amorphous Al2O3 with 7.2 OH per nm², diethylzinc adsorbed on a full inhibitor layer of aniline (bound by aniline + OH* → C6H6N* + H2O; 4.5 per nm²), less one molecule per cell,, 1.11 nm² cell, gas at 10 Pa by transition-state theory on HSE06-D3(BJ)//r2SCAN+rVV10 (remark: not checked against measurements; crowded by its periodic images; one patch of a glass that a learned potential made; the slab has a lower form; with estimated vibrations) → log10 of the equilibrium fractional coverage by the intact molecule, ignoring reactions (250 °C) -7.7
pristine TiN(100), reaction InMe3 → InMe2* + Me* (InMe3 = trimethylindium) at a full inhibitor layer of aniline (bound by aniline → C6H6N* + ½ H2; 4.5 per nm²), less one molecule per cell,, 1.78 nm² cell by rev-vdW-DF2//r2SCAN+rVV10 (remark: not checked against measurements; its electronic state is in doubt) → transition-state energy (relative to the separated reactants) 0.23 eV, activation barrier (from the adsorbed state) 1.04 eV, shift of the transition-state energy by the inhibitor (inhibited less uninhibited surface, each at its best site) 0.72 eV
a-HfO2 with an OH site density of 6.7 sites/nm², reaction O-H* + HfCpCl3 → O-Hf(C5H5)Cl2* + HCl (HfCpCl3 = trichloro(cyclopentadienyl)hafnium) at a full inhibitor layer of acetylacetone (enol) (bound by Hacac + OH* → C5H7O2* + H2O; 3.3 per nm²), less one molecule per cell,, 1.19 nm² cell by optB88-vdW//r2SCAN+rVV10 (remark: not checked against measurements; one patch of a glass that a learned potential made; the inhibitors move aside, over an unknown barrier) → reaction energy (from the separated reactants to the separated products) 0.19 eV
Cu (111), bare, (tert-butylimido)tris(dimethylamido)tantalum adsorbed on a full inhibitor layer of butanethiol (bound by BuSH → C4H9S* + ½ H2; 6.1 per nm²), 1.48 nm² cell by optB88-vdW//r2SCAN+rVV10 (remark: not checked against measurements) → molecular adsorption energy (negative if bound) -0.82 eV
Ru (0001), bare, reaction Ru(EtCp)2 → C14H17Ru* + H* (by C-H scission; Ru(EtCp)2 = bis(ethylcyclopentadienyl)ruthenium) at a full inhibitor layer of 1,3-diisopropylimidazol-2-ylidene (bound by IiPr → C9H15N2* + ½ H2; 1.9 per nm²), 1.57 nm² cell, gas at 10 Pa by transition-state theory on optB88-vdW//r2SCAN+rVV10 (remark: not checked against measurements; assumes that the H is carried off; with estimated vibrations) → log10 of the net rate per site in s⁻¹, ignoring competing reactions (150 °C) -6.6, log10 of the net rate per site in s⁻¹, ignoring competing reactions (250 °C) -5.7, log10 of the net rate per site in s⁻¹, ignoring competing reactions (350 °C) -5.0
amorphous SiO2 with 4.1 OH per nm², tricarbonyl(trimethylenemethane)ruthenium adsorbed on a full inhibitor layer of (dimethylamino)dimethyl(octyl)silane (bound by SiMe2(nOct)(NMe2) + H* → SiC10H23* + C2H7N; 2.8 per nm²), 1.45 nm² cell, gas at 10 Pa by transition-state theory on HSE06-D3(BJ)//r2SCAN+rVV10 (remark: not checked against measurements; one patch of a glass that a learned potential made; the slab has a lower form; with estimated vibrations) → log10 of the equilibrium fractional coverage by the intact molecule, ignoring reactions (250 °C) -7.3
NH2/NH-terminated amorphous Si3N4 (4.3 NH2/nm², 4.3 NH/nm²), reaction N-H* + Ir(MeCp)(chd) → N-Ir(chd)* + MeCpH (Ir(MeCp)(chd) = (1,3-cyclohexadiene)(methylcyclopentadienyl)iridium), 1.16 nm² cell, gas at 10 Pa by transition-state theory on r2SCAN+rVV10 (remark: this method missed its lab check on sticking probabilities; a higher saddle may lie on the way; includes a surface proton's move; its edge-sharing tetrahedra may be unusually reactive; one patch of a glass that a learned potential made; the slab has a lower form) → log10 of the net rate per site in s⁻¹, ignoring competing reactions (150 °C) -12.7, log10 of the net rate per site in s⁻¹, ignoring competing reactions (250 °C) -10.8, log10 of the net rate per site in s⁻¹, ignoring competing reactions (350 °C) -9.4, log10 of the net rate per site in s⁻¹, ignoring competing reactions (450 °C) -8.4
W (110), bare, reaction [C2H3O2]* + WF6 → F* + [C2H3O2]WF5* at a full inhibitor layer of acetic acid (bound by AcOH → C2H3O2* + ½ H2; 7.4 per nm²), 1.48 nm² cell by optB88-vdW//r2SCAN+rVV10 (remark: not checked against measurements; a higher saddle may lie on the way; its electronic state is in doubt; the adsorbed precursor is ionized, so this holds only at about one per cell) → activation barrier (from the adsorbed state) 3.37 eV